Simulation summary

compound & space group & functional & remark & result \\
\hline
P-6m2 WN(10-10) on Imma MgB7(010) & - & r2SCAN+rVV10 & this method failed a lab check: work of separation & work of separation 2.07 J/m² \\
FeUAs2 & P4/nmm, tetragonal & r²SCAN & - & calculated band gap 0.00 eV \\
film of YVO4(100) on GeSb2Te4(0001) & - & r2SCAN+rVV10 with HSE06 band edges & - & valence offset (film less substrate) -3.96 eV; conduction offset (film less substrate) 0.268 eV \\
R-3m RbLaS2(0001) on P63/mmc MoS2(0001) & - & r2SCAN+rVV10 with HSE06 band edges & - & valence offset (film less substrate) 0.834 eV; conduction offset (film less substrate) 2.82 eV \\